[r2SCAN] amorphous InGaZnO4 (cooled at 3 K/ps), Ga atom (bonded to 4 O; 3.90 Å from the defect) at interstitial H (charge -1; as a hydroxyl; nearest metals Ga at 2.5 Å, Zn at 2.5 Å, In at 2.6 Å, In at 2.6 Å and Zn at 3.3 Å) (remark: such values missed their lab check; a learned potential made the glass; it may ionize in a larger cell; metals trap two of the electrons, and in HSE06 such forms are almost never as stable as charge +1): quadrupole coupling C_Q of ⁷¹Ga = 18.0 MHz, field-gradient asymmetry η = 0.83
[LAK on r²SCAN geometries] am-Ga₂O₃, Ga atom (with a share of the trapped electrons; neighbours O at 1.81, 1.91 and 1.96 Å; nearest metal Ga at 2.48 Å; 1.55 Å from the defect) at an O vacancy (charge 0; the missing O was bonded to 4 Ga; nearest metals Ga at 1.5 Å, Ga at 1.8 Å, Ga at 2.3 Å, Ga at 2.3 Å and Ga at 3.4 Å) (remark: such values missed their lab check; a learned potential made the glass): quadrupole coupling C_Q of ⁷¹Ga = -34.0 MHz, field-gradient asymmetry η = 0.28